| crystal | space group | functional | Co²⁺ ⁴A_2 → ⁴T_1(F) transition energy [eV] | d–d excitation energy to the ⁴T_1(P) state of Co(II) [eV] |
|---|---|---|---|---|
| wurtzite ZnS | P63mc | NEVPT2 | 0.85 | 2.37 |